Q: What does rev-vdW-DF2 give for HCO on Ru(10-15) with 1.2 DMBD nm⁻² preadsorbed (1.69 nm² cell, dmbd: 2,3-dimethylbutadiene)?
A: The net Bader charge on the adsorbate is -0.85 e, the work function change on adsorption is 0.00 eV and the highest harmonic wavenumber of the adsorbate is 1931 cm-1.

Task: estimate the rev-vdW-DF2 result for Ir(MeCp)(cod) adsorbed on Ir(111) precovered with 7.4 O per nm² (1.61 nm² cell, cod: 1,5-cyclooctadiene) (remark: includes a transfer of charge that depends on the cell, and is probably overstated).
Answer: net Bader charge on the adsorbate 0.51 e, work function change on adsorption -1.52 eV and highest harmonic wavenumber of the adsorbate 3158 cm-1

Q: What does r2SCAN+rVV10 give for EtOH adsorbed on GaN(10-10), with one F on each top Ga and one H on each top N (coverage 1.01 per nm², intact)?
A: The net Bader charge on the adsorbate is 0.04 e and the vacuum level shift on adsorption is -0.67 eV.

Q: What does rev-vdW-DF2 give for H2 on Co/Si-terminated CoSi(100) with 17.9 preadsorbed H atoms/nm² (surface cell area 1.17 nm²)?
A: The net Bader charge on the adsorbate is -0.01 e, the work function change on adsorption is -0.01 eV and the highest harmonic wavenumber of the adsorbate is 4266 cm-1.

Task: estimate the r2SCAN+rVV10 result for PH3 adsorbed on germanium (100)-(2×1) with one SH and one H on every dimer, the SH groups lined up on the same side of the row (molecular adsorption, coverage 0.78 nm⁻²).
Answer: net Bader charge on the adsorbate 0.02 e and vacuum level shift on adsorption -0.17 eV

Q: What does r2SCAN+rVV10 give for trimethylindium (TMIn) adsorbed on a bare Ni(100) slab (molecular adsorption, coverage 1.04 nm⁻²) (remark: at best metastable, as a reacted form is lower in r2SCAN+rVV10)?
A: The net Bader charge on the adsorbate is 0.03 e, the work function change on adsorption is -1.28 eV and the magnitude of the adsorbate's Hirshfeld spin moment is 0.03 μB.

Q: What does rev-vdW-DF2 give for Mo(NH3)(PF3)4 on Mo/N-terminated β-Mo2N(001) (remark: some starts fell apart, so it may be short-lived)?
A: The net Bader charge on the adsorbate is -0.84 e, the work function change on adsorption (one adsorbate per 1.62 nm²) is 0.48 eV and the highest harmonic wavenumber of the adsorbate is 3422 cm-1.

Task: estimate the rev-vdW-DF2 result for HI adsorbed on the Rh(111) surface precovered with 3.0 × 10^14 PF3/cm² (surface cell area 1.01 nm²).
Answer: net Bader charge on the adsorbate 0.29 e, work function change on adsorption -0.49 eV and highest harmonic wavenumber of the adsorbate 1854 cm-1

Task: estimate the rev-vdW-DF2 result for atomic Rh adsorbed on Al/Rh-terminated RhAl(110) precovered with 3.0 Cl per nm² (surface cell area 1.01 nm²).
Answer: net Bader charge on the adsorbate -0.94 e, work function change on adsorption -0.19 eV and highest harmonic wavenumber of the adsorbate 188 cm-1

Task: estimate the r2SCAN+rVV10 result for SiHMe3 adsorbed on bare rutile TiO2(110) (molecular adsorption, coverage 0.87 nm⁻²) (remark: at best metastable, as a reacted form is lower in r2SCAN+rVV10).
Answer: net Bader charge on the adsorbate 0.08 e and vacuum level shift on adsorption -0.74 eV

Task: estimate the rev-vdW-DF2 result for Ni(iPr-dad)2 adsorbed on Ni/Si-terminated NiSi(111) precovered with 3.9 Cl per nm² (1.54 nm² cell, iPr-dad: 1,4-diisopropyl-1,4-diazabutadiene) (remark: includes a transfer of charge that depends on the cell, and is probably overstated; the search may have missed a lower arrangement of the layer).
Answer: net Bader charge on the adsorbate 0.54 e, work function change on adsorption -1.70 eV and highest harmonic wavenumber of the adsorbate 3100 cm-1

Q: What does rev-vdW-DF2 give for chd adsorbed on Mo(110) precovered with 1.8 CH2CHCHCH2 per nm² (1.12 nm² cell, chd: 1,3-cyclohexadiene) (remark: the layer has a lower arrangement that the search missed)?
A: The net Bader charge on the adsorbate is -1.09 e, the work function change on adsorption is -0.32 eV and the highest harmonic wavenumber of the adsorbate is 3045 cm-1.

Task: estimate the rev-vdW-DF2 result for AlCl3 adsorbed on Al-terminated RuAl(100) precovered with 2.5 Me-amd per nm² (1.61 nm² cell, Me-amd: N,N'-dimethylacetamidinate) (remark: the layer rearranges into a higher form than its reference, and a lower one may exist).
Answer: net Bader charge on the adsorbate -0.52 e, work function change on adsorption 0.62 eV and highest harmonic wavenumber of the adsorbate 457 cm-1

Q: What does rev-vdW-DF2 give for atomic iodine adsorbed on the Si-terminated (111) surface of NiSi2 with 7.8 preadsorbed chlorine atoms per nm² (surface cell area 1.15 nm²) (remark: the surface itself rearranges; the layer rearranges into a higher form than its reference, and a lower one may exist)?
A: The net Bader charge on the adsorbate is -0.35 e, the work function change on adsorption is -0.18 eV and the highest harmonic wavenumber of the adsorbate is 138 cm-1.

Q: What does r2SCAN+rVV10 give for CoCp(CO)2 adsorbed on bare β-Si3N4(0001) (molecular adsorption, coverage 0.67 nm⁻²) (remark: the surface is metastable, as it has a lower form)?
A: The net Bader charge on the adsorbate is -0.31 e and the vacuum level shift on adsorption is -0.62 eV.

Task: estimate the r2SCAN+rVV10 result for B2H6 adsorbed on the clean La2O3(0001) surface of the hexagonal phase (molecular adsorption, coverage 0.83 nm⁻²) (remark: at best metastable, as a reacted form is lower in r2SCAN+rVV10).
Answer: net Bader charge on the adsorbate -0.03 e and vacuum level shift on adsorption -0.06 eV

Q: What does r2SCAN+rVV10 give for Si2Cl6 on the bare GaAs(110) surface (molecular adsorption, coverage 0.74 nm⁻²) (remark: at best metastable, as a reacted form is lower in r2SCAN+rVV10)?
A: The net Bader charge on the adsorbate is -0.07 e and the vacuum level shift on adsorption is -0.18 eV.

Q: What does rev-vdW-DF2 give for Zr(CH3)F3 adsorbed on Al-terminated D023-ZrAl3(110)?
A: The net Bader charge on the adsorbate is -1.78 e, the work function change on adsorption (one adsorbate per 1.47 nm²) is -0.24 eV and the highest harmonic wavenumber of the adsorbate is 2971 cm-1.

Q: What does r2SCAN+rVV10 give for WCl5 adsorbate on bixbyite Y2O3(111) bearing 3.1 bridging F per nm² from fluorination (molecular adsorption, coverage 0.52 nm⁻²)?
A: The net Bader charge on the adsorbate is -0.47 e, the vacuum level shift on adsorption is 0.91 eV and the magnitude of the adsorbate's Hirshfeld spin moment is 1.00 μB.

Q: What does rev-vdW-DF2 give for CH3N(CH3)CH2CHN(CH3)CH3(ads) on CoSi2(110) with Co/Si termination?
A: The net Bader charge on the adsorbate is -0.62 e, the work function change on adsorption (one adsorbate per 1.21 nm²) is -1.53 eV and the highest harmonic wavenumber of the adsorbate is 3033 cm-1.

Task: estimate the rev-vdW-DF2 result for CHCC on Al-terminated NiAl(100).
Answer: net Bader charge on the adsorbate -2.34 e, work function change on adsorption (one adsorbate per 1.0 nm²) 0.08 eV and highest harmonic wavenumber of the adsorbate 3038 cm-1

Task: estimate the r2SCAN+rVV10 result for MgCp2 adsorbed on bare θ-TaN(0001), ending in Ta (molecular adsorption, coverage 1.12 nm⁻²) (remark: partly dissociated, with a bond stretched by over 18%; the surface is metastable, as it has a lower form; at best metastable, as a reacted form is lower in r2SCAN+rVV10).
Answer: net Bader charge on the adsorbate -2.22 e and work function change on adsorption -2.00 eV

Q: What does r2SCAN+rVV10 give for SiH3N(CH3)2/Ag(111) (clean surface) (molecular adsorption, coverage 0.87 nm⁻²)?
A: The net Bader charge on the adsorbate is 0.02 e and the work function change on adsorption is -0.75 eV.

Q: What does rev-vdW-DF2 give for atomic Si adsorbed on Al/Cu-terminated η2-CuAl(001) (axes b < c < a)?
A: The net Bader charge on the adsorbate is -1.18 e, the work function change on adsorption (one adsorbate per 1.23 nm²) is 0.27 eV and the highest harmonic wavenumber of the adsorbate is 238 cm-1.